Simulation summary

Within transition-state theory on rev-vdW-DF2//r²SCAN+rVV10, the reaction O-H* + Si2Cl6 → O-Si(SiCl3)Cl2* + HCl (first ligand exchange; SiCl3 = trichlorosilyl) on Si(100)-2×1 saturated with coadsorbed OH and H (one pair per dimer, all OH on one side of the row) (simulation box cross-sectional area: 1.18 nm2) (remark: r2SCAN+rVV10 missed its lab check on barriers; a higher saddle may lie on the way; a lower path may exist) is found to have a lg(k/s⁻¹) for passage over the barrier from the adsorbed state at 300 °C of 8.2 and a lg(k/s⁻¹) for passage over the barrier from the adsorbed state at 400 °C of 8.8.
Within transition-state theory on rev-vdW-DF2//r²SCAN+rVV10, the reaction O-Sn(NMe2)2(OH)* + H2O → O-Sn(NMe2)(OH)2* + HNMe2 (co-reactant's ligand exchange; following O-H* + Sn(NMe2)4 → O-Sn(NMe2)3* + HNMe2 and then O-Sn(NMe2)3* + H2O → O-Sn(NMe2)2(OH)* + HNMe2; the grafted Sn is bonded to one O of the surface) on OH-terminated α-cristobalite SiO<sub>2</sub>(101) with 4.9 OH nm⁻² as single silanols (simulation box cross-sectional area: 1.63 nm2) (remark: r2SCAN+rVV10 missed its lab check on barriers; the products lie above the transition state) is found to have a lg(k/s⁻¹) for passage over the barrier from the adsorbed state at 400 °C of 9.7.
The etch step *RuO + *F → RuOF(g) (the Ru is an adatom, and takes F from the terrace) on Ru(10-10) with 4.4×10¹⁴ F/cm² on its terrace (periodic surface cell, 0.92 nm² in area) was studied in transition-state theory on rev-vdW-DF2//r²SCAN+rVV10 (remark: not checked against measurements; its electronic state is in doubt; r2SCAN+rVV10's magnetism here may be an artefact; the products lie above the transition state; the saddle may be that of another motion), where its log10[k(25 °C)/s⁻¹] for crossing the barrier equals 11.0, its log10[k(250 °C)/s⁻¹] for crossing the barrier equals 11.8 and its log10[k(600 °C)/s⁻¹] for crossing the barrier equals 12.2.
Within transition-state theory on rev-vdW-DF2//r²SCAN+rVV10, the reaction NH2(g) + H* → NH3(g) (abstraction by a radical) at a surface Si atom on 2 × 1 H-covered (001) surface of cubic 3C-SiC (slab model with a 1.52 nm² lateral cell) (remark: r2SCAN+rVV10 missed its lab check on barriers; a higher saddle may lie on the way; an electron probably moves on adsorption; other bonds change too; the surface has already gained unpaired spins) is found to have a common logarithm of the rate constant in s⁻¹ for the adsorbed reactant to cross the barrier at 1100 °C of 10.1, a common logarithm of the rate constant in s⁻¹ for the adsorbed reactant to cross the barrier at 1350 °C of 11.1 and a common logarithm of the rate constant in s⁻¹ for the adsorbed reactant to cross the barrier at 1600 °C of 11.8.
The reaction O-H* + SiH3(NiPr2) → O-SiH3* + HNiPr2 (first ligand exchange) on GaAs(110), outermost Ga atoms each bonded to one OH, outermost As atoms each bonded to one H (slab model with a 1.35 nm² lateral cell) was studied in transition-state theory on HSE06-D3(BJ)//r²SCAN+rVV10 (remark: r2SCAN+rVV10 missed its lab check on barriers), where its common logarithm of the rate constant in s⁻¹ for the adsorbed reactant to cross the barrier at 100 °C equals 4.0, its common logarithm of the rate constant in s⁻¹ for the adsorbed reactant to cross the barrier at 200 °C equals 5.8, its common logarithm of the rate constant in s⁻¹ for the adsorbed reactant to cross the barrier at 300 °C equals 7.0 and its common logarithm of the rate constant in s⁻¹ for the adsorbed reactant to cross the barrier at 400 °C equals 7.8.
The ligand transfer F* + Al(CH3)3 → CH3* + AlF(CH3)2, which hands CH3 to a top Hf atom (originally bonded to 6 F) on a-HfOF<sub>2</sub> (periodic surface cell, 1.39 nm² in area) was studied in transition-state theory on r²SCAN+rVV10 (remark: this method missed its lab check on barriers; a higher saddle may lie on the way; one site of one small amorphous model; the barrier may be largely the molecule's release from another site; the products lie above the transition state), where its lg(k/s⁻¹) at 150 °C, reactant already adsorbed equals 6.7, its lg(k/s⁻¹) at 250 °C, reactant already adsorbed equals 7.8 and its lg(k/s⁻¹) at 350 °C, reactant already adsorbed equals 8.5.
Within transition-state theory on rev-vdW-DF2//r²SCAN+rVV10, the reaction AsH2C(CH3)3(g) → AsHC(CH3)3* + H* (dissociative adsorption; AsHC(CH3)3 goes to the In atom and H to the P atom) at two top atoms that face each other across a trough (bare In and bare P) on clean (110) InP (simulation box cross-sectional area: 1.47 nm2) (remark: r2SCAN+rVV10 missed its lab check on barriers) is found to have a lg(k/s⁻¹) for passage over the barrier from the adsorbed state at 400 °C of 10.5, a lg(k/s⁻¹) for passage over the barrier from the adsorbed state at 550 °C of 10.9 and a lg(k/s⁻¹) for passage over the barrier from the adsorbed state at 700 °C of 11.2.
The etch step CCl4(g) → CCl3 (on 1 Ru) + Cl (on 1 Ru), where the CCl3 is held only through its Cl, with no bond from its C to the surface (CCl4 breaking its C-Cl bond) on bare RuO2(110) (1.18 nm² cell) was studied in transition-state theory on rev-vdW-DF2//r²SCAN+rVV10 (remark: not checked against measurements; its electronic state is in doubt; r2SCAN+rVV10's magnetism here may be an artefact), where its lg(k/s⁻¹) at 25 °C, reactant already adsorbed equals 8.4, its lg(k/s⁻¹) at 250 °C, reactant already adsorbed equals 10.4 and its lg(k/s⁻¹) at 600 °C, reactant already adsorbed equals 11.5.
The reaction N-H* + N-Mg(C5H5)* → (N)2Mg* + CpH (later ligand exchange; following N-H* + MgCp2 → N-Mg(C5H5)* + CpH; the grafted Mg is bonded to one N and two NH2 of the surface) on β-Si<sub>3</sub>N<sub>4</sub>(0001) with NH<sub>2</sub> at 6.0 × 10¹⁴ cm⁻² and NH at 6.0 × 10¹⁴ cm⁻² (simulation box cross-sectional area: 1.50 nm2) was studied in transition-state theory on RPBE//r²SCAN+rVV10 (remark: r2SCAN+rVV10 missed its lab check on barriers), where its log₁₀[k(100 °C)/s⁻¹] for the barrier-crossing step equals -2.9, its log₁₀[k(200 °C)/s⁻¹] for the barrier-crossing step equals 0.5, its log₁₀[k(300 °C)/s⁻¹] for the barrier-crossing step equals 2.7 and its log₁₀[k(400 °C)/s⁻¹] for the barrier-crossing step equals 4.2.
The reaction Ga (adatom) + Si (top layer) → Ga (top layer) + Si (adatom) (an adatom's exchange into the top layer) on clean Si(001)-2×1, strained by −1.5% in its plane (2.29 nm² cell) was studied in transition-state theory on rev-vdW-DF2//r²SCAN+rVV10 (remark: not checked against measurements; this method's largest rise lies between other states), where its lg(k/s⁻¹) at 400 °C equals 2.2, its lg(k/s⁻¹) at 600 °C equals 4.7, its lg(k/s⁻¹) at 800 °C equals 6.3 and its lg(k/s⁻¹) at 1000 °C equals 7.4.
Within transition-state theory on RPBE//r²SCAN+rVV10, the etch step (*Si)SiF3 + *Ge-F → *Si-*Ge + SiF4(g), where the two that stay were already bonded before the step (SiF4 leaving, with a neighbour's F; once the site has reacted with 2 F2) on (2×1) Si<sub>0.5</sub>Ge<sub>0.5</sub>(100) with one fluorine atom chemisorbed on each atom of the surface dimers (initial-state bond distances at the Si site: 1.56, 1.58 and 1.60 Å to F, 2.33 Å to another Si, with the 2.33 Å bond breaking, surface cell of 1.22 nm²) (remark: r2SCAN+rVV10 missed its lab check on barriers; one random arrangement of the alloy) is found to have a common logarithm of the barrier-crossing rate coefficient in s⁻¹ at 25 °C of -0.6, a common logarithm of the barrier-crossing rate coefficient in s⁻¹ at 250 °C of 5.1 and a common logarithm of the barrier-crossing rate coefficient in s⁻¹ at 600 °C of 8.1.
The reaction O-Ti(OiPr)3* + H2O → O-Ti(OH)(OiPr)2* + iPrOH (co-reactant's ligand exchange; following O-H* + Ti(OiPr)4 → O-Ti(OiPr)3* + iPrOH; the grafted Ti is bonded to two O and one OH of the surface) on OH-terminated amorphous Ta<sub>2</sub>O<sub>5</sub> (4.7 OH/nm²) (slab model with a 1.27 nm² lateral cell) was studied in transition-state theory on r²SCAN+rVV10 (remark: this method missed its lab check on barriers; one patch of a glass that a learned potential made; the barrier may be largely the molecule's release from another site; the products lie above the transition state), where its common logarithm of the rate constant in s⁻¹ for the adsorbed reactant to cross the barrier at 300 °C equals 5.5 and its common logarithm of the rate constant in s⁻¹ for the adsorbed reactant to cross the barrier at 400 °C equals 6.5.
The reaction Al(CH3)3(g) → Al(CH3)2* + CH3* (dissociative adsorption; Al(CH3)2 goes to the In rest atom and CH3 to the In adatom) at an adatom and the nearest rest atom (bare In and bare In) on clean InN(0001)-2×2 with In adatoms (1.30 nm² cell) was studied in transition-state theory on HSE06-D3(BJ)//r²SCAN+rVV10 (remark: r2SCAN+rVV10 missed its lab check on barriers; this method's largest rise lies between other states), where its common logarithm of the rate constant in s⁻¹ for the adsorbed reactant to cross the barrier at 400 °C equals 12.2.
Within transition-state theory on r²SCAN+rVV10, the etch step *Ga + *NH2 + HF(g) + H2O(g) → *Ga-F + H2O(g) + NH3(g) (HF turning NH2 into NH3, with H2O as the proton's relay) on (0001) surface of GaN with three quarters of the topmost gallium atoms capped by NH<sub>2</sub> and the remainder by NH<sub>3</sub> (periodic surface cell, 1.05 nm² in area) (remark: not checked against measurements; the polar slab has an unscreened field) is found to have a log10 k<sub>f</sub> (s⁻¹) at 25 °C, from an intermediate over the barrier of -10.5, a log10 k<sub>f</sub> (s⁻¹) at 250 °C, from an intermediate over the barrier of -0.2 and a log10 k<sub>f</sub> (s⁻¹) at 600 °C, from an intermediate over the barrier of 5.3.
Within transition-state theory on r²SCAN+rVV10, the reaction GaCl3(g) → GaCl2* + Cl* (dissociative adsorption; GaCl2 goes to the As atom and Cl to the In atom) at two bonded surface atoms (bare In and bare As) on clean InAs(110) (1.57 nm² cell) (remark: this method missed its lab check on barriers) is found to have a common logarithm of the rate constant in s⁻¹ for the adsorbed reactant to cross the barrier at 400 °C of 6.5, a common logarithm of the rate constant in s⁻¹ for the adsorbed reactant to cross the barrier at 550 °C of 7.6 and a common logarithm of the rate constant in s⁻¹ for the adsorbed reactant to cross the barrier at 700 °C of 8.5.
The reaction SbH3(g) → SbH2* + H* (dissociative adsorption) at the two atoms of one dimer (bare Ge and bare Ge) on otherwise Cl-terminated Ge(001)-(2×1) (slab model with a 2.56 nm² lateral cell) was studied in transition-state theory on HSE06-D3(BJ)//r²SCAN+rVV10 (remark: r2SCAN+rVV10 missed its lab check on barriers), where its common logarithm of the rate constant in s⁻¹ for the adsorbed reactant to cross the barrier at 300 °C equals 6.3, its common logarithm of the rate constant in s⁻¹ for the adsorbed reactant to cross the barrier at 400 °C equals 7.3 and its common logarithm of the rate constant in s⁻¹ for the adsorbed reactant to cross the barrier at 500 °C equals 8.0.